Calculated properties

Crystal, Space group, Theory, Result
SmPd2Al3, P6/mmm, r²SCAN, unscreened plasma energy of free electrons 5.49 eV; least unscreened plasma energy over polarisations 5.40 eV; lowest plasmon 15.12 eV; plasmonic quality −ε1/ε2 at 633 nm 0.09; sunlight absorbed by an opaque piece 42 %; daylight through a 10 nm film 42 %
ScZrMo4, F-43m, r²SCAN, unscreened plasma energy of free electrons 4.94 eV; lowest plasmon 10.38 eV; plasmonic quality −ε1/ε2 at 633 nm 0.09; sunlight absorbed by an opaque piece 34 %; daylight through a 10 nm film 11 %; mean interband ε2 from 800 to 2500 nm 51
Sc2ZrRh5Si2, P4/mbm, r²SCAN, unscreened plasma energy of free electrons 4.10 eV; least unscreened plasma energy over polarisations 1.49 eV; lowest plasmon 18.23 eV; sunlight absorbed by an opaque piece 45 %; daylight through a 10 nm film 27 %; width of hyperbolic range 0.00 eV
Zr2MnSi2, P4/mbm, r²SCAN, unscreened plasma energy of free electrons 2.79 eV; least unscreened plasma energy over polarisations 2.40 eV; lowest plasmon 17.90 eV; sunlight absorbed by an opaque piece 48 %; daylight through a 10 nm film 27 %; width of hyperbolic range 0.00 eV
Pd3AuBi8, R-3, r2SCAN+rVV10, unscreened plasma energy of free electrons 3.98 eV; lowest plasmon 14.17 eV; plasmonic quality −ε1/ε2 at 633 nm 0.37; sunlight absorbed by an opaque piece 30 %; daylight through a 10 nm film 15 %; width of hyperbolic range 0.00 eV
Ca2SnGe, Amm2, r²SCAN, unscreened plasma energy of free electrons 2.87 eV; least unscreened plasma energy over polarisations 2.21 eV; lowest plasmon 12.62 eV; sunlight absorbed by an opaque piece 60 %; daylight through a 10 nm film 24 %; width of hyperbolic range 0.03 eV
MoAlSi, P3_212, r²SCAN, unscreened plasma energy of free electrons 2.95 eV; least unscreened plasma energy over polarisations 2.40 eV; lowest plasmon 20.52 eV; sunlight absorbed by an opaque piece 55 %; daylight through a 10 nm film 29 %; width of hyperbolic range 0.01 eV
YPd4Ga6, P-6m2, r²SCAN, unscreened plasma energy of free electrons 5.22 eV; least unscreened plasma energy over polarisations 4.54 eV; lowest plasmon 13.56 eV; plasmonic quality −ε1/ε2 at 633 nm 0.73; sunlight absorbed by an opaque piece 30 %; daylight through a 10 nm film 27 %
PtIn6Ge2, P-62m, r²SCAN, unscreened plasma energy of free electrons 5.48 eV; least unscreened plasma energy over polarisations 5.20 eV; lowest plasmon 12.75 eV; plasmonic quality −ε1/ε2 at 633 nm 0.75; sunlight absorbed by an opaque piece 23 %; daylight through a 10 nm film 12 %
RhPt3Al, Cmcm, r²SCAN, unscreened plasma energy of free electrons 4.05 eV; least unscreened plasma energy over polarisations 2.28 eV; plasmonic quality −ε1/ε2 at 633 nm 0.27; sunlight absorbed by an opaque piece 33 %; daylight through a 10 nm film 15 %; width of hyperbolic range 0.00 eV
Mg5Ir2AgIn2, P4/mbm, r²SCAN, unscreened plasma energy of free electrons 4.27 eV; least unscreened plasma energy over polarisations 3.12 eV; lowest plasmon 12.60 eV; plasmonic quality −ε1/ε2 at 633 nm 0.47; sunlight absorbed by an opaque piece 34 %; daylight through a 10 nm film 25 %
Ca2Ni3, Cmce, r²SCAN, unscreened plasma energy of free electrons 2.83 eV; least unscreened plasma energy over polarisations 2.00 eV; lowest plasmon 8.41 eV; plasmonic quality −ε1/ε2 at 633 nm 0.06; sunlight absorbed by an opaque piece 44 %; daylight through a 10 nm film 27 %